| Formula | Symmetry | Functional | Remark | Bulk modulus [GPa] | experiment |
|---|---|---|---|---|---|
| Zn2Cu5 | R-3m, no. 166 | PET-OMat-S (machine-learned potential) | - | 123 | - |
| In6P5As | Cm | PET-MAD-S 1.6 (machine-learned potential) | - | 63 | - |
| BiGaSr5BaO2 | P4/mmm, no. 123 | SevenNet-l3i5 (machine-learned potential) | - | 29 | - |
| ZrSiC2 | P63mc, no. 186 | DFT (PBEsol) | - | 166 | - |
| Hg2Zn3S4Se | R3m | PET-OMAD-S (machine-learned potential) | - | 65 | - |
| GaIn2Sc3N6 | C2/m, no. 12 | DFT (PBE) | - | 180 | - |
| Hg4K3CsSb4 | P2/m, no. 10 | PBEsol+D3 | doubtful: it relaxed to a cell whose proportions differ from the given one's by over 8% | 26 | - |
| corundum (alumina) | - | PBEsol+D3(BJ) | - | 243 | bulk modulus 250 GPa (ceramic, 293 K, 99.8% Al2O3, 0.2% MgO, 96% dense) |
| TiSiC2 | R3m, no. 160 | DFT (PBEsol) | - | 190 | - |
| V2TaC3 | Immm, no. 71 | PET-MAD-S 1.6 (machine-learned potential) | - | 238 | - |
| Mg3ZnCd4S8 | Pm | PET-OMAD-S+D3(BJ) (machine-learned potential) | - | 64 | - |
| K2TiF6 | P-3m1 | SevenNet-0 (machine-learned potential) | - | 27 | - |